HSE06 (partly with r2SCAN force constants) + T-matrix and Boltzmann transport gives H on O's site in ZnInGaO4 (R3m) (ordered model, (1 Ga + 3 Zn)-coordinated O site, charge +1, no free-carrier scattering, 1e20 defects/cm³, averaged over directions) (remark: the same calculation in r2SCAN missed its lab check on dopants that give free carriers; the real, disordered material conducts heat much less well) a phonon thermal conductivity at room temperature with the defect's mass mismatch but unchanged force constants of 25.3 W m-1 K-1.
PBEsol (partly with r2SCAN force constants) + T-matrix and Boltzmann transport predicts that a F dopant on an O site (FO) in corundum-type Ga2O3 (q = +1, defect density 1×10²⁰ cm⁻³, without phonon-carrier scattering, orientational average) (remark: the same calculation in r2SCAN missed its lab check on dopants that give free carriers; the defect's scattering is probably a little low) has a kL (T = 300 K, boundary scattering length 20 nm) of 5.56 W m-1 K-1, a kL (T = 300 K, boundary scattering length 100 nm) of 8.55 W m-1 K-1 and a kL (T = 300 K, boundary scattering length 1000 nm) of 12.5 W m-1 K-1.
PBEsol (partly with r2SCAN force constants) + T-matrix and Boltzmann transport gives interstitial Zn (Zn_i) in beta-N4Si3 (q = +2, defect density 1×10²⁰ cm⁻³, without phonon-carrier scattering, orientational average) (remark: the same calculation in r2SCAN missed its lab check on dopants that give free carriers; the defect's scattering is probably a little low; this method makes the pure crystal's conductivity far too high; rough, as an atom is too loosely held to be harmonic) a lattice thermal conductivity at room temperature with defect scattering from force-constant changes only (defect mass neglected) of 121 W m-1 K-1.
r2SCAN + T-matrix and Boltzmann transport predicts that a Hf dopant on a Be site (HfBe) in wurtzite BeO (P6_3mc) (q = +2, defect density 1×10²⁰ cm⁻³, without phonon-carrier scattering, orientational average) (remark: this method missed its lab check on dopants that give free carriers; the defect's scattering is probably a little low; rough, as an atom is too loosely held to be harmonic) has a kL (T = 300 K, boundary scattering length 20 nm) of 40.8 W m-1 K-1, a kL (T = 300 K, boundary scattering length 100 nm) of 79.9 W m-1 K-1 and a kL (T = 300 K, boundary scattering length 1000 nm) of 107 W m-1 K-1.